DFT results

## Na3SeO4H in P-43m
MACE-MPA-0 (machine-learned potential) results
longitudinal speed of sound in a polycrystal: 4.230 km/s
transverse speed of sound in a polycrystal: 1.824 km/s
elastic Debye temperature: 249.5 K

## Li4HF3 in Pm-3m
PET-MAD-S 1.6 (machine-learned potential) results
longitudinal speed of sound in a polycrystal: 7.735 km/s
transverse speed of sound in a polycrystal: 4.844 km/s
elastic Debye temperature: 794.9 K

## orthorhombic InMn3Ti6Tl2 in Cmmm
PBEsol results
remark: doubtful: it relaxed to a cell whose proportions differ from the given one's by over 8%
longitudinal speed of sound in a polycrystal: 4.813 km/s
transverse speed of sound in a polycrystal: 2.440 km/s
elastic Debye temperature: 324.0 K

## cubic Al4YZr in F-43m
PET-OMat-S (machine-learned potential) results
longitudinal speed of sound in a polycrystal: 6.835 km/s
transverse speed of sound in a polycrystal: 4.283 km/s
elastic Debye temperature: 526.4 K

## orthorhombic B4ScY in Immm
PBEsol results
longitudinal speed of sound in a polycrystal: 9.635 km/s
transverse speed of sound in a polycrystal: 6.246 km/s
elastic Debye temperature: 920.7 K

## orthorhombic In2STe in Pmn21
r²SCAN results
remark: doubtful: it relaxed to a cell whose proportions differ from the given one's by over 8%
longitudinal speed of sound in a polycrystal: 2.780 km/s
transverse speed of sound in a polycrystal: 1.675 km/s
elastic Debye temperature: 177.4 K

## cubic Ag3AsSe4 in P-43m
PET-OMAD-S (machine-learned potential) results
longitudinal speed of sound in a polycrystal: 3.421 km/s
transverse speed of sound in a polycrystal: 1.350 km/s
elastic Debye temperature: 155.2 K

## orthorhombic Co5Ti in Cmmm
PBEsol results
longitudinal speed of sound in a polycrystal: 6.460 km/s
transverse speed of sound in a polycrystal: 3.482 km/s
elastic Debye temperature: 521.4 K